| compound | symmetry | case | theory | remark | result |
|---|---|---|---|---|---|
| SiO2 on Si3N4 | - | O atom (bonded to 2 Si at 1.61 Å with an angle of 149°; 4.4 Å from the defect's centre; 3.8 Å into the amorphous SiO2 from the interface) at a Si dangling bond (backed by two N and one O) with added O (charge -1; 0.1 Å into the amorphous Si3N4 from the interface) in a stack | PBEsol ΔSCF on HSE06 geometries | atoms' shifts narrowly missed their lab check; one small model of the interface; a lower structure may be missing | defect-induced shift in the O 1s binding energy of the same atom -0.40 eV; O 1s initial-state shift referenced to the same atom without the defect -0.43 eV; final-state (screening) contribution to the O 1s binding energy shift relative to the same atom in the defect-free structure 0.03 eV |
| indium zinc oxide (amorphous, 1 In per 1 Zn) | - | In atom (bonded to 4 O; 3.92 Å from the defect) at an O vacancy holding one H (charge +1; as H on metal; the missing O was bonded to 3 In; nearest metals In at 1.9 Å, In at 2.3 Å, In at 2.6 Å, Zn at 3.3 Å and Zn at 3.3 Å) | DFT (r2SCAN) | such values missed their lab check, which had only other elements; a learned potential made the glass; includes a lasting rearrangement of the glass | C_Q (e²qQ/h) of ¹¹⁵In 361 MHz; ηQ 0.81 |
| gas-phase dissociative electron attachment e⁻ + RhCp(CO)(NCMe) → Rh(CO)(NCMe)⁻ (rearranged) + Cp | - | NCMe: acetonitrile | B2GP-PLYP-D3(BJ)//ωB97X-D3(BJ) | not checked against measurements | thermochemical onset at 0 K 1.24 eV |
| HfO2 | Pca21 | C on O's site next to interstitial H, charge +1, at a 3-fold site of O, C1 symmetry, local vibrational mode: the 2nd highest of 4, a bend or wag of H across its bond to C | DFT (r2SCAN) | - | vibrational frequency in the harmonic approximation 1240 1/cm; harmonic frequency with the defect's H replaced by D 921 1/cm; harmonic frequency with ¹³C substituted for ¹²C at the defect C atom 1238 1/cm; harmonic vibrational frequency with ¹⁸O substituted for ¹⁶O at an O site 1.57 Å from the defect C atom 1238 1/cm |